Calculated properties

LTO lanthanum cuprate, Cl_O (6-fold site), 1 in 16
functional: MACE-MPA-0 (machine-learned potential)
substitution energy: 2.51 eV